1. monoclinic CsKOsBr6 in C2, #5: r2SCAN+rVV10 theoretical energy band gap 0.56 eV
2. orthorhombic SrSnO3 in Pnma, #62: HSE06 theoretical energy band gap 3.54 eV; vs experiment: optical gap = 3.88 eV (orthorhombic, powder, UV-Vis reflectance)
3. rhombohedral Rb4LaNp3Se8 in R-3m, #166: r2SCAN+rVV10 theoretical energy band gap 0.95 eV
4. Ca2Ag3USe6 in C2/m: HSE06 theoretical energy band gap 1.51 eV